formula & symmetry & case & functional & remark & result \\
\hline
monoclinic ordered W$_{0.5}$Mo$_{0.5}$S$_{1.75}$Se$_{0.25}$ & No. 6 & two-dimensional structure, N = 2 layers & PBE+D3(BJ) & - & average nearest-neighbour interatomic distance 2.413 Å; height difference Δz between the highest and lowest atoms 9.455 Å; average layer spacing d$_{avg}$ 6.119 Å \\
orthorhombic ordered Sc$_{0.6}$Al$_{0.4}$N(001) & No. 71 & 22.8 Å slab & PBEsol & - & average nearest-neighbour interatomic distance 2.088 Å; extent of the slab's atomic coordinates along the surface normal 21.11 Å; shortest interatomic contact 1.959 Å \\
In4GaPAs4 & Imm2 & (010) surface, 4.2 Å film & PBEsol & - & average nearest-neighbour interatomic distance 2.520 Å; extent of the slab's atomic coordinates along the surface normal 3.591 Å; shortest interatomic contact 2.398 Å \\
tetragonal Hf$_2$Ni$_2$Al(100) & No. 127 & 3.5 Å slab & PBE & - & average nearest-neighbour interatomic distance 2.506 Å; extent of the slab's atomic coordinates along the surface normal 1.887 Å; shortest interatomic contact 2.478 Å \\
rhombohedral NiSnSb$_2$(11$\bar{2}$0) & No. 160 & 8.4 Å slab & PBEsol & - & average nearest-neighbour interatomic distance 2.547 Å; extent of the slab's atomic coordinates along the surface normal 6.176 Å; shortest interatomic contact 2.464 Å \\
trigonal TaWMo(11$\bar{2}$0) & No. 156 & 11.3 Å slab & PBE & - & average nearest-neighbour interatomic distance 2.707 Å; extent of the slab's atomic coordinates along the surface normal 9.106 Å; shortest interatomic contact 2.661 Å \\
tetragonal RbZrFeAs$_2$(100) & No. 119 & 4.2 Å slab & PBEsol & - & average nearest-neighbour interatomic distance 2.635 Å; shortest interatomic contact 2.362 Å \\
MgZnSSe & P3m1 & (11-20) surface, 4.1 Å film & PBE & - & average nearest-neighbour interatomic distance 2.335 Å; extent of the slab's atomic coordinates along the surface normal 2.415 Å; shortest interatomic contact 2.280 Å \\
orthorhombic LaPt$_2$GeSi(010) & No. 25 & 15.1 Å slab & PBEsol & - & average nearest-neighbour interatomic distance 2.581 Å; extent of the slab's atomic coordinates along the surface normal 13.57 Å; shortest interatomic contact 2.400 Å \\
hexagonal MoSiC$_2$(11$\bar{2}$0) & No. 186 & 4.7 Å slab & PBE & - & average nearest-neighbour interatomic distance 1.870 Å; extent of the slab's atomic coordinates along the surface normal 3.259 Å; shortest interatomic contact 1.810 Å \\
Pd & Fm-3m & (001) surface, 9.8 Å film & r²SCAN & - & average nearest-neighbour interatomic distance 2.749 Å; extent of the slab's atomic coordinates along the surface normal 7.744 Å; shortest interatomic contact 2.747 Å \\
orthorhombic Ta$_2$NbGe$_6$(001) & No. 21 & 6.8 Å slab & PBEsol & - & average nearest-neighbour interatomic distance 2.647 Å; extent of the slab's atomic coordinates along the surface normal 4.802 Å; shortest interatomic contact 2.574 Å \\
rhombohedral Sb$_2$Se$_2$Te & No. 160 & two-dimensional structure, 1L & PBE+D3(BJ) & - & average nearest-neighbour interatomic distance 2.900 Å; height difference Δz between the highest and lowest atoms 6.981 Å; unit cell dimension a 4.075 Å \\
hexagonal NaNbO$_2$(11$\bar{2}$0) & No. 194 & 7.4 Å slab & PBE & - & average nearest-neighbour interatomic distance 2.103 Å; extent of the slab's atomic coordinates along the surface normal 6.730 Å; shortest interatomic contact 1.915 Å \\
cubic AgPdAl$_2$(110) & No. 225 & 4.4 Å slab & PBE & - & average nearest-neighbour interatomic distance 2.667 Å; extent of the slab's atomic coordinates along the surface normal 2.802 Å; shortest interatomic contact 2.622 Å \\
HfZrS4 & P21/m & (010) surface, 7.5 Å film & PBEsol & - & average nearest-neighbour interatomic distance 2.429 Å; extent of the slab's atomic coordinates along the surface normal 6.678 Å; shortest interatomic contact 2.366 Å \\
rhombohedral AlBAs$_2$(11$\bar{2}$0) & No. 160 & 5.6 Å slab & PBE & - & average nearest-neighbour interatomic distance 2.163 Å; extent of the slab's atomic coordinates along the surface normal 4.508 Å; shortest interatomic contact 2.054 Å \\
MgZn3O4 & Amm2 & (010) surface, 7.8 Å film & PBEsol & doubtful: the cell's symmetry or starting geometry may have kept it from a lower structure & average nearest-neighbour interatomic distance 1.884 Å; extent of the slab's atomic coordinates along the surface normal 6.883 Å; shortest interatomic contact 1.839 Å \\
Pt2Mo-type VNi$_2$(010) & No. 71 & 8.9 Å slab & PBE & - & average nearest-neighbour interatomic distance 2.491 Å; extent of the slab's atomic coordinates along the surface normal 7.133 Å; shortest interatomic contact 2.456 Å \\
arsenopyrite (FeAsS) & - & (001) face, 7.9 Å slab & PBEsol & doubtful & average nearest-neighbour interatomic distance 2.180 Å; extent of the slab's atomic coordinates along the surface normal 6.084 Å; shortest interatomic contact 2.109 Å \\
hexagonal Re(10$\bar{1}$1) & No. 194 & 8.7 Å slab & PBE & - & average nearest-neighbour interatomic distance 2.658 Å; extent of the slab's atomic coordinates along the surface normal 7.121 Å; shortest interatomic contact 2.603 Å \\
tetragonal ordered Ga$_{0.5}$Al$_{0.5}$P(100) & No. 115 & 5.8 Å slab & LDA & - & average nearest-neighbour interatomic distance 2.322 Å; extent of the slab's atomic coordinates along the surface normal 4.233 Å; shortest interatomic contact 2.303 Å \\
IrNiSi2 & - & (010) film, about 12 Å thick (on the ordered crystal's own axes), with Co for the outermost Ir & PBE & - & average nearest-neighbour interatomic distance 2.300 Å; height difference Δz between the highest and lowest atoms 10.44 Å; d$_{NN}$ between a substituted site and the rest of the film 2.238 Å \\
2H-GaP(11$\bar{2}$0) & - & 3.8 Å slab & PBEsol & - & average nearest-neighbour interatomic distance 2.281 Å; extent of the slab's atomic coordinates along the surface normal 2.279 Å; shortest interatomic contact 2.281 Å \\
body-centered cubic W(110) & - & 11.2 Å slab & PBEsol & - & average nearest-neighbour interatomic distance 2.681 Å; extent of the slab's atomic coordinates along the surface normal 8.783 Å; shortest interatomic contact 2.669 Å \\
orthorhombic Si$_2$CGe(100) & No. 31 & 8.6 Å slab & PBE & - & average nearest-neighbour interatomic distance 2.007 Å; extent of the slab's atomic coordinates along the surface normal 8.215 Å; shortest interatomic contact 1.810 Å \\
AlCu & - & (001) film, about 13 Å thick (on the ordered crystal's own axes), with Au for the outermost Cu & PBE & - & average nearest-neighbour interatomic distance 2.538 Å; height difference Δz between the highest and lowest atoms 11.97 Å; d$_{NN}$ between a substituted site and the rest of the film 2.569 Å \\
hexagonal MoRu$_3$(0001) & No. 194 & 12.9 Å slab & LDA & - & average nearest-neighbour interatomic distance 2.562 Å; extent of the slab's atomic coordinates along the surface normal 10.58 Å; shortest interatomic contact 2.511 Å \\
SnGeSe4 & P2/m & sheet, 1 layer & PBE+D3(BJ) & - & average nearest-neighbour interatomic distance 2.611 Å; height difference Δz between the highest and lowest atoms 3.151 Å; unit cell dimension a 3.712 Å; b-axis lattice constant 6.441 Å \\
rhombohedral Be$_3$ZnS$_2$Te$_2$(11$\bar{2}$0) & No. 160 & 5.8 Å slab & PBE & - & average nearest-neighbour interatomic distance 2.210 Å; extent of the slab's atomic coordinates along the surface normal 4.407 Å; shortest interatomic contact 2.014 Å \\
VO$_2$(R) & - & (100) face, 4.5 Å slab & PBEsol & - & average nearest-neighbour interatomic distance 1.788 Å; extent of the slab's atomic coordinates along the surface normal 4.139 Å; shortest interatomic contact 1.785 Å \\
trigonal HfSTe & No. 156 & two-dimensional structure, N = 5 layers & PBE+D3(BJ) & - & average nearest-neighbour interatomic distance 2.648 Å; height difference Δz between the highest and lowest atoms 28.20 Å; average layer spacing d$_{avg}$ 6.243 Å \\